With r²SCAN, we obtain for tetragonal MoSi2 (molybdenum disilicide) (I4/mmm) (C11b-type structure, compressive loading in the [001] direction, uniaxial stress state) a distance between the Mo-Si neighbours that the load stretches most (at 10% compressive strain) of 2.587 Å, a distance between the Mo-Si neighbours that the load stretches most (at 12% compressive strain) of 2.589 Å, a distance between the Mo-Si neighbours that the load stretches most (at 14% compressive strain) of 2.594 Å and a distance between the Mo-Si neighbours that the load stretches most (at 16% compressive strain) of 2.603 Å.